Computed values

Sc4ZnCuGa2 (P4/mmm) by SevenNet-0 (machine-learned potential) → elastic stiffness constant C44 24.47 GPa, Hill-averaged Poisson ratio 0.410, longitudinal acoustic velocity (polycrystalline average) 4.543 km/s, transverse elastic wave velocity in the polycrystal 1.774 km/s, ΘD (elastic) 226.4 K